r2SCAN run on O vacancy with added 2 F near the interface of SiO2 on the polar faces of 4H-SiC, 0.7 Å into the amorphous SiO2 from interface 2, the C face, (000-1), of 4H-SiC against SiO2 (remark: one site in one model; its depth differs with its charge; the same calculation in HSE06 missed its lab check) finished: Et − Ev (0/-2), 4H-SiC = 2.06 eV